DFT results

rev-vdW-DF2 predicts that Rh(PF3) adsorbed on Si-terminated MnP-type RhSi(011) (axes b < a < c) has a smallest bond length between Rh of the adsorbate and Si of the surface of 2.27 Å, a shortest bond between an Rh atom of the adsorbate and an Rh atom of the surface of 2.70 Å, an adsorbate Rh–P bond length of 2.17 Å and a r_max(F–P), adsorbate-internal bonds of 1.59 Å.